At the r2SCAN level, Y4PtAu3 (Pmm2) shows a volume-normalized absorption cross section of a small nanosphere in water (400–700 nm) of 28 μm²/μm³ and a volume-normalized absorption cross section of a small nanosphere in water (700–1350 nm) of 5.4 μm²/μm³.
According to r2SCAN, TaPt8 (I4/mmm) has a volume-normalized absorption cross section of a small nanosphere in water (400–700 nm) of 10 μm²/μm³ and a volume-normalized absorption cross section of a small nanosphere in water (700–1350 nm) of 3.6 μm²/μm³.
According to r2SCAN, Ca5Ag2In (I4/mcm) has a volume-normalized absorption cross section of a small nanosphere in water (400–700 nm) of 48 μm²/μm³ and a volume-normalized absorption cross section of a small nanosphere in water (700–1350 nm) of 5.1 μm²/μm³.
At the r2SCAN level, ZrAu3Zn2 (P-3m1) shows a volume-normalized absorption cross section of a small nanosphere in water (400–700 nm) of 17 μm²/μm³ and a volume-normalized absorption cross section of a small nanosphere in water (700–1350 nm) of 4.6 μm²/μm³.